First-principles data

RPBE//rev-vdW-DF2 predicts that MoO₂Cl₂(ads) → MoO₂Cl(ads) + Cl(ads) on Mo(110) at a CH₃ precoverage of 7.1 nm⁻² (simulation cell of 1.12 nm² in the surface plane) (remark: the layer rearranges into a higher form than its reference, and a lower one may exist) has an activation barrier from the adsorbed reactant of 0.12 eV, an energy of the transition state relative to the gas-phase reactant of 0.00 eV and an energy of the transition state less that on the clean surface, both relative to the gas of 2.40 eV.
rev-vdW-DF2 gives the decomposition of adsorbed AlH₂(hfac) to adsorbed AlH₂ and adsorbed hfac on Ru(0001) (hfac: hexafluoroacetylacetonate) (remark: this method missed its lab check) an activation barrier from the adsorbed reactant of 1.15 eV and an energy of the transition state relative to the gas-phase reactant of -2.64 eV.
rev-vdW-DF2 gives CHCO(ads) → CHC(ads) + O(ads) on Rh(111) at a CH₃C precoverage of 6.0 nm⁻² (simulation cell of 1.01 nm² in the surface plane) (remark: this method missed its lab check on clean surfaces' barriers) an activation barrier from the adsorbed reactant of 2.39 eV, a reverse activation barrier from the separately adsorbed products of 1.45 eV and an energy of the transition state less that on the clean surface, both relative to the gas of 0.55 eV.